DFT results

* glassy In0.1Ge0.18Te0.08S0.64: r²SCAN+rVV10 (remark: a learned potential made the glass) mass per unit volume 3.320 g/cc, Young's modulus E 19.785 GPa, average coordination number Z 2.713, average bond distance 2.352 Å, formation energy per atom -0.273 eV per atom
* glassy In0.13Ge0.1Te0.16Se0.61: r²SCAN+rVV10 (remark: a learned potential made the glass; this method failed its lab check; its conductivities tend to be low) 100 K thermal conductivity by the Allen-Feldman (AF) method 0.133 W/mK, 150 K thermal conductivity by the Allen-Feldman (AF) method 0.140 W/mK, 200 K thermal conductivity by the Allen-Feldman (AF) method 0.142 W/mK, 250 K thermal conductivity by the Allen-Feldman (AF) method 0.144 W/mK, 400 K thermal conductivity by the Allen-Feldman (AF) method 0.145 W/mK, 500 K thermal conductivity by the Allen-Feldman (AF) method 0.146 W/mK
* amorphous Si40Se52Te8: r²SCAN+rVV10 (remark: a learned potential made the glass) vibrational specific heat (harmonic, T = 100 K) 0.218 kJ/(kg K), vibrational specific heat (harmonic, T = 150 K) 0.275 kJ/(kg K), vibrational specific heat (harmonic, T = 200 K) 0.312 kJ/(kg K), vibrational specific heat (harmonic, T = 250 K) 0.337 kJ/(kg K), vibrational specific heat (harmonic, T = 300 K) 0.353 kJ/(kg K), vibrational specific heat (harmonic, T = 400 K) 0.371 kJ/(kg K)
* amorphous Ge36As25Te39: r²SCAN with HSE06's shift (remark: a learned potential made the glass) index of refraction (n) for 1550 nm light 4.395